| Compound | Case | Theory | Remark | Result |
|---|---|---|---|---|
| substitutional N on an O site near the amorphous Al₂O₃/amorphous InGa₃Zn₂O₈ interface | mixed Ga/Zn coordination (2 Ga, 2 Zn), 2.5 Å inside a-InGa₃Zn₂O₈ from interface 1 | hybrid DFT (HSE06) | one site in one model; this method missed its lab check | isotropic part of the 14N hyperfine tensor at the atom with the largest spin, charge state +3 24.5 MHz |
| O vacancy with 2 N in place of 2 O beside it near the interface of Al2O3 on GaN(0001) | GaN(0001)/a-Al₂O₃, Ga face, interface 1, distance 0.8 Å into a-Al₂O₃ | hybrid DFT (HSE06) | one site in one model; involves a charge at which two N have bonded as N2 or its anion; the defect moves or rebonds away from this site; this method missed its lab check | isotropic part of the 14N hyperfine tensor at the atom with the largest spin, charge state +3 20.7 MHz |
| vacancy on the Ga site near the interface of SiO₂ on both polar surfaces of GaN | 6.0 Å into GaN from interface 1, Ga-face GaN (0001) / SiO₂, 4-fold N coordination | hybrid DFT (HSE06) | one site in one model; this method missed its lab check | isotropic part of the 14N hyperfine tensor at the atom with the largest spin, charge state -2 39.7 MHz |
| near-interfacial aluminum vacancy in the Al₂O₃/Al₀.₂₅Ga₀.₇₅N(0001) system | in Al₀.₂₅Ga₀.₇₅N, 0.8 Å from interface 1 (Al₀.₂₅Ga₀.₇₅N (0001), Ga face, against Al₂O₃), 3 N + 1 O neighbours | hybrid DFT (HSE06) | one site in one model; a broken-symmetry spin state; this method missed its lab check | isotropic part of the 14N hyperfine tensor at the atom with the largest spin, charge state 0 32.7 MHz |
| substitutional N on an O site near the amorphous SiO₂/amorphous InGaZnO₄ interface | site in the amorphous SiO₂ film, 5.5 Å off interface 1, CN = 2 (Si) | hybrid DFT (HSE06) | one site in one model; this method missed its lab check | isotropic part of the 14N hyperfine tensor at the atom with the largest spin, charge state +2 40.1 MHz |